{"formula": "Cu2Ti3Nb2O12", "sg": "P-1", "case": "no spin", "xc": "DFT-HSE06", "calculated band gap [eV]": 2.1}
{"formula": "K8Bi3Ta5O24", "sg": "C2/m", "xc": "G0W0@r2SCAN, with spin-orbit coupling where it matters, averaged at 300 K, over all directions", "mean electron mass by G0W0 [mₑ]": 0.58}
{"formula": "2H-ZnS", "xc": "r2SCAN+rVV10", "magnetic moment [μB per atom]": 0.0}
{"formula": "tetragonal LaVO₄", "sg": "I4₁/amd", "xc": "DFT-HSE06", "calculated least direct gap [eV]": 4.60}
{"formula": "Pt₂GeS₆", "sg": "P3̄1m", "xc": "TASK", "calculated excess of the least direct gap over the band gap in TASK [eV]": 0.07}
{"formula": "LaPaO₄", "sg": "I4₁/amd", "xc": "DFT-r2SCAN", "formation energy [eV per atom]": -4.0}
{"formula": "TiIr3O8", "sg": "Immm", "xc": "DFT-r2SCAN", "density [g/cm³]": 9.81, "energy above competing phases [meV/atom]": 42, "cohesive energy [eV/atom]": 5.57, "states at Fermi level [per eV per atom]": 0.36}
{"formula": "Y₂NiRh", "sg": "Fm3̄m", "xc": "DFT-PBEsol", "density [g/cm³]": 7.41, "energy above competing phases [meV/atom]": 37, "states at Fermi level [per eV per atom]": 0.54}
{"formula": "Rb2W3O9(TeO3)", "sg": "P31c", "xc": "DFT-r2SCAN", "density [g/cm³]": 6.11, "energy above competing phases [meV/atom]": -12, "cohesive energy [eV/atom]": 5.60}
{"formula": "VFeCo4Ga2", "sg": "I41/amd", "xc": "DFT-r2SCAN", "largest atomic moment [μB]": 3.02, "magnetisation [T]": 0.88, "size of the spin polarisation at Fermi level [%]": 100, "lead of parallel spins over the best other order [meV per magnetic atom]": 137}
{"formula": "BeAlAsTe", "sg": "R3m", "case": "temperature: 300, grain: 20", "xc": "DFT-r2SCAN", "lattice thermal conductivity in its best direction at 300 K by the Boltzmann equation in r2SCAN [W/(m K)]": 60.72, "mean lattice thermal conductivity with one isotope of each element at 300 K by the Boltzmann equation in r2SCAN [W/(m K)]": 65.43, "share of the heat-carrying phonons' scattering that is by four-phonon collisions at 300 K by the Boltzmann equation in r2SCAN [%]": 10.1, "free path beyond which half of the heat is carried at 300 K by the Boltzmann equation in r2SCAN [nm]": 179.7, "lattice thermal conductivity along a at 300 K by the Boltzmann equation in r2SCAN [W/(m K)]": 60.72, "lattice thermal conductivity along b at 300 K by the Boltzmann equation in r2SCAN [W/(m K)]": 60.72}
{"formula": "BaB₂C₂", "sg": "I4/mcm", "xc": "DFT-r2SCAN", "density [g/cm³]": 4.57, "energy above competing phases [meV/atom]": 34, "cohesive energy [eV/atom]": 6.21}
{"formula": "rocksalt ThN", "sg": "Fm3̄m", "case": "spin-orbit: if heavy", "xc": "the Boltzmann equation for a metal (r2SCAN, scaled by Ziman's formula, with PBEsol's spin-orbit correction)", "phonon-limited resistivity at 77 K by Ziman's formula in r2SCAN, with any correction for spin-orbit coupling [μΩ cm]": 2.69}
{"formula": "Ba₃C₄N₂", "sg": "P2₁/c", "xc": "DFT-HSE06", "calculated least direct gap [eV]": 3.04}
{"formula": "LiTlSe", "sg": "P3m1", "xc": "r2SCAN+rVV10", "formation energy [eV per atom]": -0.8}
{"formula": "KBa2VMo2O9", "sg": "P-3m1", "xc": "SCAN", "magnetic moment [μB per atom]": 0.0}
{"formula": "Pm₂GeO₅", "sg": "P2₁/c", "xc": "DFT-r2SCAN", "remark": "4f levels left out", "calculated band gap [eV]": 4.6}
{"formula": "Zr₃Ag", "sg": "P6₃/mmc", "xc": "r2SCAN+rVV10", "remark": "the magnetic order is undecided", "largest atomic moment [μB]": 0.26, "magnetisation [T]": 0.16, "size of the spin polarisation at Fermi level [%]": 18, "lead of parallel spins over the best other order [meV per magnetic atom]": -0.2}
{"formula": "ZnGaNbWMoO₈", "sg": "Cc", "xc": "DFT-r2SCAN", "density [g/cm³]": 7.40, "energy above competing phases [meV/atom]": 36, "cohesive energy [eV/atom]": 5.78}
{"formula": "Zr₃AlSi₂N", "sg": "Fd3̄m", "xc": "DFT-r2SCAN", "density [g/cm³]": 5.63, "cohesive energy [eV/atom]": 5.95, "states at Fermi level [per eV per atom]": 0.488}
{"formula": "AlSnPO6", "sg": "P312", "xc": "DFT-r2SCAN", "magnetic moment [μB per atom]": 0.0}
{"formula": "Y2Zr2N3", "sg": "C2/m", "xc": "phonons alone in r2SCAN, at 300 K", "mean free path of electrons at 300 K in r2SCAN, with any correction for spin-orbit coupling [nm]": 5.7, "phonon-limited resistivity at 300 K in r2SCAN, with any correction for spin-orbit coupling [μΩ cm]": 52.63}
{"formula": "Pb₅Cu₂Se₆", "sg": "P4mm", "xc": "HSE06 with independent particles, at long wavelengths", "long-wave birefringence by independent particles on HSE06's bands": 0.296, "long-wave refractive index by independent particles on HSE06's bands": 3.67}
{"formula": "CdSi₇P₂", "sg": "I4̄m2", "case": "temperature: 300", "xc": "r2SCAN+rVV10", "lattice thermal conductivity in its best direction at 300 K by the Boltzmann equation in r2SCAN [W/(m K)]": 29.18, "mean lattice thermal conductivity with one isotope of each element at 300 K by the Boltzmann equation in r2SCAN [W/(m K)]": 23.53, "share of the heat-carrying phonons' scattering that is by four-phonon collisions at 300 K by the Boltzmann equation in r2SCAN [%]": 10.7, "free path beyond which half of the heat is carried at 300 K by the Boltzmann equation in r2SCAN [nm]": 65.3, "lattice thermal conductivity along a at 300 K by the Boltzmann equation in r2SCAN [W/(m K)]": 29.18, "lattice thermal conductivity along b at 300 K by the Boltzmann equation in r2SCAN [W/(m K)]": 29.18}
{"formula": "famatinite In₀.₂₅Ga₀.₇₅As", "xc": "DFT-HSE06", "calculated least direct gap [eV]": 0.99, "experiment": "In0.25Ga0.75As (alloy, F-43m): band gap = 1.18 eV (film, strained on GaAs, optical measurement)"}
{"formula": "zincblende ZnSe", "sg": "F4̄3m", "xc": "HSE06 with spin-orbit coupling where it matters, over all directions", "electron effective mass [electron masses]": 0.14, "experiment": "electron mass = 0.16 m_e (cubic)"}
{"formula": "AlSbO₄", "sg": "P2/c", "xc": "Boltzmann equation in r2SCAN", "share of the lattice thermal conductivity that is tunnelling between modes at 300 K by the Boltzmann equation in r2SCAN [%]": 1.19, "ratio of the best direction's lattice thermal conductivity to the worst's at 300 K by the Boltzmann equation in r2SCAN": 1.35, "lattice thermal conductivity in its worst direction at 300 K by the Boltzmann equation in r2SCAN [W/(m K)]": 21.05, "mean width of the phonons, as a share of their frequency, at 300 K by the Boltzmann equation in r2SCAN [%]": 0.67, "mean lattice thermal conductivity at 300 K by the Boltzmann equation in r2SCAN [W/(m K)]": 24.37}
{"formula": "InGaP2", "sg": "Pmc21", "xc": "r2SCAN+rVV10", "formation energy [eV per atom]": -0.4}
{"formula": "RhBi₂", "sg": "P1̄", "xc": "optB86b-vdW", "magnetic moment [μB per atom]": 0.0}
{"formula": "ZnTaNbO₆", "sg": "P1", "xc": "DFT-HSE06", "electronic permittivity": 3.89, "lowest optical vibration at Γ [cm⁻¹]": 99, "highest vibration at Γ, with the longitudinal shift [cm⁻¹]": 849}
{"formula": "Ru₃PdIn₄", "sg": "Im3̄m", "xc": "r2SCAN+rVV10", "calculated band gap [eV]": 0.0}
{"formula": "RbO₂", "sg": "Immm", "xc": "HSE06+D3", "calculated band gap [eV]": 2.3}